DFT results

Compound  Symmetry  Theory  Remark  Surface energy [J m⁻²]
(311) orthorhombic CuPd2O3 surface  Cccm  r2SCAN+rVV10  -  1.39
(01-12) rhombohedral ZnHfO3 surface  R-3c  r2SCAN  -  1.33
(10-2) monoclinic MoTeSe surface  Pm  r2SCAN+rVV10  may be polar  0.78
(110) tetragonal platinum(II) oxide surface  P4_2/mmc  r2SCAN  -  1.39